Compound  System  Theory  Remark  Transition level above valence band of amorphous ZrO2 (0/-1) [eV]
substitutional aluminum (Al_Zr) near the interface in an amorphous ZrO2-on-Al2O3 stack, both layers amorphous  1.3 Å into the amorphous ZrO2 from interface 1, at a site bonded to 7 O  DFT (r2SCAN)  one site in one model; a metastable level in HSE06; the glass itself may hold the carrier; not converged with the cell's size; the same calculation in HSE06 missed its lab check  0.32